Simulation summary

orthorhombic Ir$_{2}$Re (space group Pnma) was studied in r²SCAN, where its average volume per atom equals 14.3 A^3/atom.
tetragonal Sn$_{2}$Mg$_{7}$K$_{2}$As$_{8}$ (space group P$\bar{4}$m2) was studied in r²SCAN+rVV10, where its average volume per atom equals 25.9 A^3/atom.
rhombohedral Sr$_{6}$C$_{32}$F$_{7}$ (space group R3) was studied in r²SCAN, where its average volume per atom equals 14.0 A^3/atom.
Within HSEsol, orthorhombic MgSi$_{2}$O$_{5}$ (space group Ima2) is found to have an average volume per atom of 11.9 A^3/atom.
tetragonal SnPt$_{5}$P (space group P4/mmm) was studied in r²SCAN, where its average volume per atom equals 15.9 A^3/atom.
orthorhombic CdLiTeCl (space group I2$_{1}$2$_{1}$2$_{1}$) was studied in r²SCAN+rVV10, where its average volume per atom equals 27.2 A^3/atom.
Within r²SCAN, hexagonal MgTlF$_{3}$ (space group P6$_{3}$/mmc) is found to have an average volume per atom of 14.1 A^3/atom.
rhombohedral InCdO$_{2}$ (space group R$\bar{3}$m) was studied in r²SCAN, where its average volume per atom equals 15.6 A^3/atom.
triclinic Ag$_{16}$Cu$_{8}$SbO$_{32}$P$_{7}$ (space group P1) was studied in r²SCAN, where its average volume per atom equals 13.0 A^3/atom.
Mn2Si (space group C2/m) was studied in r²SCAN, where its average volume per atom equals 12.8 A^3/atom.
monoclinic TaTi$_{3}$CoO$_{10}$ (space group C2/m) was studied in r²SCAN, where its average volume per atom equals 11.3 A^3/atom.
BaAgScSe3 (space group Cmcm) was studied in r²SCAN, where its average volume per atom equals 25.6 A^3/atom.
Within r²SCAN, Ru3ZnGe2 (space group Cmmm) is found to have an average volume per atom of 13.5 A^3/atom.
Within r²SCAN, monoclinic GaCdHgAgS$_{4}$ (space group Pc) is found to have an average volume per atom of 23.6 A^3/atom.
Within r²SCAN, CaLa2Co (space group Pnma) is found to have an average volume per atom of 31.0 A^3/atom.
Within optB86b-vdW, triclinic Ca$_{3}$As$_{2}$S$_{6}$ (space group P$\bar{1}$) is found to have an average volume per atom of 23.7 A^3/atom.